orthorhombic Cd2SnO4 / SevenNet-l3i5 (machine-learned potential) / Voigt–Reuss–Hill shear modulus: 42.75 GPa / E_VRH: 116.0 GPa / ν_H: 0.356 / longitudinal sound speed in the polycrystalline material: 5.134 km s⁻¹ / shear sound speed (polycrystalline): 2.426 km s⁻¹ / elastic-constant Debye temperature T_D: 343.0 K
ScTi2FeO6 (R3) / SevenNet-l3i5 (machine-learned potential) / Voigt–Reuss–Hill shear modulus: 36.30 GPa / E_VRH: 101.7 GPa / single-crystal elastic constant C11: 259.4 GPa / single-crystal elastic constant C12: 152.6 GPa / single-crystal elastic constant C13: 127.8 GPa / single-crystal elastic constant C33: 208.6 GPa
AuAgSn4 (Imma) / PET-OMat-S (machine-learned potential) (remark: doubtful: it relaxed to a cell whose proportions differ from the given one's by over 8%) / Voigt–Reuss–Hill shear modulus: 4.04 GPa / E_VRH: 11.82 GPa / highest phonon frequency at q = 0 for the cell used in the calculation: 125.6 cm^-1 / total energy with respect to the P4/mmm-ordered phase: 0.256 meV per atom / ν_H: 0.462 / longitudinal sound speed in the polycrystalline material: 2.644 km s⁻¹
YMnRh2 (Pmmm) / PET-OMat-S (machine-learned potential) / Voigt–Reuss–Hill shear modulus: 53.37 GPa / E_VRH: 139.4 GPa / highest phonon frequency at q = 0 for the cell used in the calculation: 212.4 cm^-1 / ν_H: 0.306 / longitudinal sound speed in the polycrystalline material: 4.736 km s⁻¹ / shear sound speed (polycrystalline): 2.503 km s⁻¹
LaY2Co4Pb2 (C2/m) / SevenNet-l3i5 (machine-learned potential) / Voigt–Reuss–Hill shear modulus: 24.61 GPa / E_VRH: 66.86 GPa / ν_H: 0.358 / longitudinal sound speed in the polycrystalline material: 3.599 km s⁻¹ / shear sound speed (polycrystalline): 1.691 km s⁻¹ / elastic-constant Debye temperature T_D: 206.3 K
Sn2N2BrI (Pmm2) / PET-OMAD-S+D3(BJ) (machine-learned potential) / Voigt–Reuss–Hill shear modulus: 29.62 GPa / E_VRH: 73.69 GPa / ν_H: 0.244
Pd3Ni5 (P4/mmm) / EAM (force field) / Voigt–Reuss–Hill shear modulus: 52.20 GPa / E_VRH: 140.4 GPa / single-crystal elastic constant C11: 232.7 GPa / single-crystal elastic constant C12: 86.19 GPa / single-crystal elastic constant C13: 133.9 GPa / single-crystal elastic constant C33: 181.5 GPa
MnCo5Tl6 (Cmmm) / PET-OMat-S (machine-learned potential) / Voigt–Reuss–Hill shear modulus: 26.01 GPa / E_VRH: 72.51 GPa / ν_H: 0.394 / longitudinal sound speed in the polycrystalline material: 3.358 km s⁻¹ / shear sound speed (polycrystalline): 1.406 km s⁻¹ / elastic-constant Debye temperature T_D: 185.7 K
Ni5GaP (P4/mmm) / SevenNet-l3i5 (machine-learned potential) / Voigt–Reuss–Hill shear modulus: 61.79 GPa / E_VRH: 167.1 GPa / single-crystal elastic constant C11: 252.6 GPa / single-crystal elastic constant C12: 145.7 GPa / single-crystal elastic constant C13: 162.6 GPa / single-crystal elastic constant C33: 251.4 GPa
PbSn4S5 (C2/m) / PET-OMat-S (machine-learned potential) / Voigt–Reuss–Hill shear modulus: 25.30 GPa / E_VRH: 65.54 GPa / ν_H: 0.295 / longitudinal sound speed in the polycrystalline material: 3.977 km s⁻¹ / shear sound speed (polycrystalline): 2.143 km s⁻¹ / elastic-constant Debye temperature T_D: 242.3 K
In2Rh (I4/mcm) / SevenNet-0 (machine-learned potential) / Voigt–Reuss–Hill shear modulus: 24.38 GPa / E_VRH: 67.55 GPa / single-crystal elastic constant C11: 144.8 GPa / single-crystal elastic constant C12: 86.88 GPa / single-crystal elastic constant C13: 75.73 GPa / single-crystal elastic constant C33: 122.2 GPa
SiSb4S7 (P-3m1) / r²SCAN+rVV10 / Voigt–Reuss–Hill shear modulus: 25.06 GPa / E_VRH: 62.04 GPa / single-crystal elastic constant C11: 105.0 GPa / single-crystal elastic constant C12: 29.15 GPa / single-crystal elastic constant C13: 19.55 GPa
SrCuF6 (R-3m) / SevenNet-0 (machine-learned potential) / Voigt–Reuss–Hill shear modulus: 14.68 GPa / E_VRH: 40.22 GPa / ν_H: 0.370 / longitudinal sound speed in the polycrystalline material: 4.041 km s⁻¹ / shear sound speed (polycrystalline): 1.834 km s⁻¹ / elastic-constant Debye temperature T_D: 264.5 K
Nb2Zr2CN3 (R-3m) / PET-MAD-S 1.6 (machine-learned potential) / Voigt–Reuss–Hill shear modulus: 133.2 GPa / E_VRH: 338.6 GPa / single-crystal elastic constant C11: 412.9 GPa / single-crystal elastic constant C12: 152.9 GPa / single-crystal elastic constant C13: 170.1 GPa / single-crystal elastic constant C33: 401.8 GPa
LaGeBi2 (P4/mmm) / PBEsol / Voigt–Reuss–Hill shear modulus: 27.24 GPa / E_VRH: 71.37 GPa / single-crystal elastic constant C11: 91.12 GPa / single-crystal elastic constant C12: 52.89 GPa / single-crystal elastic constant C13: 48.63 GPa / single-crystal elastic constant C33: 82.64 GPa
Ru4Rh2NiAl7 (C2/m) / PET-OMat-S (machine-learned potential) / Voigt–Reuss–Hill shear modulus: 112.4 GPa / E_VRH: 281.6 GPa / ν_H: 0.253 / longitudinal sound speed in the polycrystalline material: 6.661 km s⁻¹ / shear sound speed (polycrystalline): 3.832 km s⁻¹ / elastic-constant Debye temperature T_D: 534.9 K
FeNiPt2 (P-1) / PET-OMat-S (machine-learned potential) / Voigt–Reuss–Hill shear modulus: 92.23 GPa / E_VRH: 233.8 GPa / ν_H: 0.267 / longitudinal sound speed in the polycrystalline material: 4.285 km s⁻¹ / shear sound speed (polycrystalline): 2.415 km s⁻¹ / elastic-constant Debye temperature T_D: 338.0 K
Ga3Al2N3As2 (Cm) / SevenNet-l3i5 (machine-learned potential) / Voigt–Reuss–Hill shear modulus: 34.49 GPa / E_VRH: 90.66 GPa / ν_H: 0.314 / Vickers hardness H_V from an empirical formula: 5.207 GPa / longitudinal sound speed in the polycrystalline material: 5.054 km s⁻¹ / shear sound speed (polycrystalline): 2.630 km s⁻¹
InSbS (C2/m) / rev-vdW-DF2 / Voigt–Reuss–Hill shear modulus: 10.23 GPa / E_VRH: 25.86 GPa / ν_H: 0.265
KTlCdSnSe4 (I222) / PBEsol / Voigt–Reuss–Hill shear modulus: 13.85 GPa / E_VRH: 35.29 GPa / ν_H: 0.274 / longitudinal sound speed in the polycrystalline material: 2.720 km s⁻¹ / shear sound speed (polycrystalline): 1.518 km s⁻¹
DyRbSe2 (R-3m) / MACE-MPA-0 (machine-learned potential) / Voigt–Reuss–Hill shear modulus: 22.63 GPa / E_VRH: 55.82 GPa / single-crystal elastic constant C11: 69.41 GPa / single-crystal elastic constant C12: 17.55 GPa / single-crystal elastic constant C13: 18.25 GPa / single-crystal elastic constant C33: 66.97 GPa
PbGe4SiN8 (I-4) / PBEsol / Voigt–Reuss–Hill shear modulus: 76.58 GPa / E_VRH: 200.2 GPa / single-crystal elastic constant C11: 228.9 GPa / single-crystal elastic constant C12: 149.2 GPa / single-crystal elastic constant C13: 141.6 GPa
SrLa2SnO6 (R-3) / SevenNet-l3i5 (machine-learned potential) / Voigt–Reuss–Hill shear modulus: 46.81 GPa / E_VRH: 119.6 GPa / single-crystal elastic constant C11: 184.1 GPa / single-crystal elastic constant C12: 78.27 GPa / single-crystal elastic constant C13: 40.06 GPa / single-crystal elastic constant C33: 138.9 GPa
BaAl2GeO6 (R-3) / PBEsol / Voigt–Reuss–Hill shear modulus: 58.03 GPa / E_VRH: 149.7 GPa / single-crystal elastic constant C11: 290.1 GPa / single-crystal elastic constant C12: 78.21 GPa / single-crystal elastic constant C13: 35.64 GPa
LuAgO2 (P63/mmc) / PBEsol / Voigt–Reuss–Hill shear modulus: 32.46 GPa / E_VRH: 89.50 GPa / single-crystal elastic constant C11: 184.0 GPa / single-crystal elastic constant C12: 62.55 GPa / single-crystal elastic constant C13: 88.44 GPa
SrPtNi4 (P-6m2) / SevenNet-l3i5 (machine-learned potential) / Voigt–Reuss–Hill shear modulus: 54.84 GPa / E_VRH: 143.6 GPa / single-crystal elastic constant C11: 172.6 GPa / single-crystal elastic constant C12: 79.21 GPa / single-crystal elastic constant C13: 104.1 GPa / single-crystal elastic constant C33: 237.8 GPa
SrMgPd2Hg (I-4m2), in the SrMgPd2Zn lattice / PET-MAD-S 1.6 (machine-learned potential) / Voigt–Reuss–Hill shear modulus: 19.62 GPa / E_VRH: 54.88 GPa / single-crystal elastic constant C11: 100.6 GPa / single-crystal elastic constant C12: 69.88 GPa / single-crystal elastic constant C13: 89.96 GPa / single-crystal elastic constant C33: 155.9 GPa
K2AgCoCl6 (P-3m1) / r²SCAN / Voigt–Reuss–Hill shear modulus: 6.24 GPa / E_VRH: 16.46 GPa / single-crystal elastic constant C11: 32.48 GPa / single-crystal elastic constant C12: 10.29 GPa / single-crystal elastic constant C13: 3.66 GPa
MgLu2B6 (P63/mmc) / MACE-MPA-0 (machine-learned potential) / Voigt–Reuss–Hill shear modulus: 152.3 GPa / E_VRH: 356.5 GPa / highest phonon frequency at q = 0 for the cell used in the calculation: 689.1 cm^-1 / E_rel (reference: P6/mmm ordering, 67% unlike pairs): -19.55 meV per atom / ν_H: 0.170 / longitudinal sound speed in the polycrystalline material: 7.080 km s⁻¹
Nb6Re7 (R-3m) / PET-OMat-S (machine-learned potential) / Voigt–Reuss–Hill shear modulus: 70.97 GPa / E_VRH: 194.7 GPa / single-crystal elastic constant C11: 371.9 GPa / single-crystal elastic constant C12: 213.2 GPa / single-crystal elastic constant C13: 191.2 GPa / single-crystal elastic constant C33: 340.7 GPa
In4PSb3 (R3m) / PET-OMat-S (machine-learned potential) / Voigt–Reuss–Hill shear modulus: 19.09 GPa / E_VRH: 49.41 GPa / single-crystal elastic constant C11: 69.99 GPa / single-crystal elastic constant C12: 28.85 GPa / single-crystal elastic constant C13: 20.11 GPa / single-crystal elastic constant C33: 81.68 GPa
CsUF6 (R-3) / optPBE-vdW / Voigt–Reuss–Hill shear modulus: 7.75 GPa / E_VRH: 20.16 GPa / single-crystal elastic constant C11: 38.44 GPa / single-crystal elastic constant C12: 12.21 GPa / single-crystal elastic constant C13: 3.57 GPa / single-crystal elastic constant C33: 36.49 GPa